Calculated properties

| formula | symmetry | method | result | observed |
|---|---|---|---|---|
| tetragonal Cu2PSe4 | I-42m | linear response in PBEsol | λep 0.67 | - |
| ZnAl2S4 | I-4 | DFT-PBEsol | crystallographic density Dx 2.88 g/cm3 | ZnAl2S4 (wurtzite, P63mc): density 2.63 g/cm³ (prepared at 1100 C, pycnometry) |